ordered GaTe0.5Se0.5 (No. 187), Bi_{Te}, 1/8 substitution; PBE+D3(BJ) (remark: doubtful); c-axis length: 16.51 angstrom
ordered Ga0.2Al0.8N (No. 160), Ge_{Ga}, 1/4 substitution; DFT-PBEsol; lattice parameter a: 3.113 angstrom; c-axis length: 38.08 angstrom; average nearest-neighbor distance at the 4-coordinate dopant site: 1.884 angstrom; change in cell volume per atom: -0.063 %